Simulation summary

With PBE, we obtain for NbO₈TaY₂ [C2, #5] a CBM effective mass of 3.55 m0.